First-principles data

At the TASK on r²SCAN+rVV10 geometries level, a shorted capacitor of tetragonal (P4mm) BaTiO3 (001) between SrO-ended SrRuO3(001) electrodes (17 cation planes thick, ending in TiO2, cubic perovskite SrRuO3 strained to fit the film, abrupt single-domain model, with Zr in place of all the outermost cations at its top interface) (remark: not checked against measurements; a band edge is near the Fermi level in r2SCAN+rVV10, so carriers may spill into the film) shows an interface-averaged electron Schottky barrier in the up-polarized state minus that in the down-polarized state of 0.39 eV. At the transition-state theory on rev-vdW-DF2//r²SCAN+rVV10 level, the reaction O-H* + HfI4 → O-HfI3* + HI at a full inhibitor layer of trimethoxy(propyl)silane (bound by Si(nPr)(OMe)3 + H* → SiC5H13O2* + CH4O; 2.8 per nm²) on amorphous SiO2 with 4.1 OH per nm² (1.45 nm² cell, gas at 10 Pa) (remark: not checked against measurements; one patch of a glass that a learned potential made; the slab has a lower form; with estimated vibrations) shows a log10 of the net rate per site in s⁻¹ at 150 °C, for this reaction in the absence of competing ones of -19.7, a log10 of the net rate per site in s⁻¹ at 250 °C, for this reaction in the absence of competing ones of -16.1 and a log10 of the net rate per site in s⁻¹ at 350 °C, for this reaction in the absence of competing ones of -13.7. According to rev-vdW-DF2, the reaction cyclo[C(CF3)CHC(CF3)OSiHO]* → SiHOC(CF3)(CHC(CF3)(O))* on Cu(111) (remark: not checked against measurements) has a reaction energy at infinite separation of the adsorbed species of 0.97 eV. At the scalar-relativistic LDA level, an isolated neutral Co–Xe atom pair (lowest electronic state found, classical scattering by the repulsive part of the potential, by centre-of-mass energy) (remark: not checked against measurements) shows a diffusion cross section at 100 eV of 4.32 Å², a diffusion cross section at 300 eV of 2.76 Å², a diffusion cross section at 1000 eV of 1.53 Å² and a diffusion cross section at 3000 eV of 0.808 Å². At the transition-state theory on r²SCAN+rVV10 level, the reaction H* + H* → H2(g) (recombinative desorption) at two bonded surface atoms (Ga-H and As-H) on otherwise unpassivated GaAs(110) surface (1.35 nm² cell) (remark: this method missed its lab check on barriers; a higher saddle may lie on the way) shows a log10(k/s⁻¹) at 400 °C of 3.3, a log10(k/s⁻¹) at 550 °C of 5.1 and a log10(k/s⁻¹) at 700 °C of 6.4. At the r²SCAN level, one Cl atom captured by the Al monovacancy in OsAl (space group Pm-3m, No. 221) (Cl next to 4 Al and 3 Os, one Os atom moved from its own site to a site of Al) shows a minimum Cl-Al distance of 2.25 angstrom, a minimum Cl-Os distance of 2.63 angstrom and an off-centre distance of chlorine from the closest ideal osmium site (vacated) of 0.70 angstrom. At the RPBE on rescaled r²SCAN geometries level, a free-standing (100) nanofilm (thickness 2.41 nm) of CoSi (space group P213, No. 198) (44 atomic layers, both faces Co/Si-terminated and cut 0.87 Å above the next Co/Si layer, 300 K, current along the more conductive in-plane <100> axis) (remark: not checked against measurements; functionals differ widely on its moments) shows a width-normalized ballistic conductance of 5.46 G₀/nm, a ballistic conductance normalised to cross-sectional area of 0.173 ×10¹⁵ S/m², a ballistic conductance per area normalized to the bulk value of 2.29, a conductivity relative to bulk at the same constant relaxation time of 2.00 and a ratio of majority-spin to total ballistic conductance of 58 %. According to r²SCAN on HSE06 geometries, the complex formed by an O vacancy and F incorporated on the O sublattice in ordered Hf0.5Zr0.5O2 (space group Pc, No. 7) (polar orthorhombic phase, Hf and Zr in alternate (001) planes, charge 0, spin 1/2, on the O site with 2 Hf and 1 Zr at a mean 2.11 Å and the O site with 2 Hf and 2 Zr at a mean 2.19 Å, about C1 symmetry, nucleus: Hf with 5 O at 2.09 to 2.22 Å and 1 F at 2.19 Å, 3.21 Å from the atom with the most spin) has a ∫(ρ↑ − ρ↓) dV over the atom's Voronoi cell of 0.171 electrons. At the r²SCAN ΔSCF level, the complex formed by a Si vacancy and F incorporated on the O sublattice in sinoite (Si2N2O) (charge -3, atom: N with 2 Si at 1.61 Å, 1.9 Å from the defect) (remark: such values missed their lab check) shows a ΔEB(N 1s) relative to the perfect crystal of -4.71 eV, an initial-state contribution to the N 1s core-level shift relative to the perfect crystal of -4.51 eV and a ΔEB(N 1s) due to final-state effects (vs. the pristine host) of -0.20 eV. At the r²SCAN level, amorphous InGaZnO4 (quenching rate = 270 K/ps) with one O atom replaced by F (at an O site originally bonded to Ga at 1.82 Å, In at 2.14 Å, In at 2.32 Å, Fermi level at the conduction band minimum, against ½F2 and ½O2) (remark: a learned potential made the glass; not checked against measurements; one site in one model; in a larger cell the conduction band may take its electrons) shows a formation energy in charge state -1 of 0.78 eV. At the PBE0-D3(BJ) level, the gas-phase reaction AlMe2(OAc) → AlMe2 + OAc (remark: not checked against measurements) shows a bond dissociation enthalpy, ΔH_298 of 557.0 kJ/mol and a ΔrS(298 K, 1 bar) of 190 J/(mol K). At the DD-PBE0 on HSE06 geometries level, N incorporated on the O sublattice in zircon-type HfSiO4 (charge +3, spin 1, about C1 symmetry, nucleus: Hf with 8 O at 2.00 to 2.68 Å, 3.66 Å from the atom with the most spin) (remark: this charge is never the stable one; a lower, rearranged state exists) shows a ∫(ρ↑ − ρ↓) dV over the atom's Voronoi cell of 0.006 electrons. At the r²SCAN on r²SCAN+rVV10 geometries level, hexagonal 2H-WSe2 (P63/mmc) with W sites 3.12% occupied by Ta (5.0×10²⁰ dopants/cm³) (bulk layered crystal, periodic array of neutral dopants, at the undoped r2SCAN+rVV10 lattice) (remark: the same calculation in HSE06 missed its lab check) shows an effect of spin-orbit interaction on the optical effective mass m*_opt (pure host, rigid bands, equal hole count) of -17 %. According to r²SCAN, P incorporated on the Zn sublattice in zincite (ZnO) (charge +3) has a 4-atom average of the O net atomic charge (Bader) at 1.6 Å from the defect center of -1.49 e, a Bader atomic charge at a single O site (distance to defect centre: 3.3 Å) of -1.26 e and a 10-atom average of the Zn net atomic charge (Bader) at 3.3 Å from the defect center of 1.28 e. According to r²SCAN, Pca2₁ Hf0.5Zr0.5O2 with 6.25% Y on cation sites, compensated by vacancies on 1.56% of O sites ((001) film at +2% biaxial strain, one quasi-random Hf15Zr15Y2O63 cell, single domain, axis 1 the long one and 3 along the polarization as counted from fluorite) (remark: not checked against measurements) has an elastic stiffness C44 of 79 GPa, an elastic stiffness C55 of 54 GPa and an elastic stiffness C66 of 90 GPa. At the r²SCAN+rVV10 level, zinc blende Al0.83Sc0.17N with Ga on 16.7% of the cation sites (stress-free, one quasi-random Al32Sc8Ga8N48 cell) shows a V per cation of 22.31 Å3.